First-principles data

At the ωB97M-V/SMD//B3LYP-D4 with no outer waters level, aqueous [Ru(C2H6NO)(H2O)4]²⁺ (octahedral, doublet, ligand bound by 1 alcohol O and 1 amine N; ligand, in any protonation state: ethanolamine) shows a Wiberg bond order from Ru to the ligand's alcohol O of 0.81, a Wiberg bond order from Ru to the ligand's amine N of 0.48, a lowest Wiberg bond order from Ru to water of 0.26 and a highest Wiberg bond order from Ru to water of 0.35.